- Cs2BaF4 (Pbca): HSE06 magnetization M 0.00 Bohr magnetons per atom